First-principles data

Cd on Si's site in diamond cubic Si (space group Fd-3m) (charge +1, spin 3/2, about Td symmetry, nucleus: Si with 4 Si at 2.35 to 2.36 Å, 9.73 Å from the atom with the most spin, mean of 12 alike) was studied in r2SCAN on HSE06 geometries, where its net spin on the atom (in its Voronoi cell) equals 0.011 electrons. Phosphorus on the silicon site paired with carbon on the silicon site in β-Si$_{3}$N$_{4}$ (charge 0, spin 1/2, about C1 symmetry, nucleus: Si with 4 N at 1.73 to 1.77 Å, 3.0 Å from the atom with the most spin) was studied in r2SCAN on HSE06 geometries, where its net spin on the atom (in its Voronoi cell) equals 0.022 electrons.